DFT results

PET-OMat-S+D3(BJ) (machine-learned potential) gives In$_{2}$SeS [P6$_{3}$mc] (at 2 gigapascals) a softest optical mode frequency at q = 0 (negative if unstable) of 24.17 cm⁻¹.
DFT (PBE) gives AlGaN$_{2}$ [P3m1] ((0001) in-plane biaxial strain of -0.8%) a softest optical mode frequency at q = 0 (negative if unstable) of 180.5 cm⁻¹.
PET-OMAD-S (machine-learned potential) gives sinoite (disilicon dinitride oxide) (at 4 gigapascals) a softest optical mode frequency at q = 0 (negative if unstable) of 225.6 cm⁻¹.
PET-MAD-S 1.6 (machine-learned potential) predicts that TaMoN$_{2}$ [P$\bar{6}$m2] has a softest optical mode frequency at q = 0 (negative if unstable) of 112.7 cm⁻¹.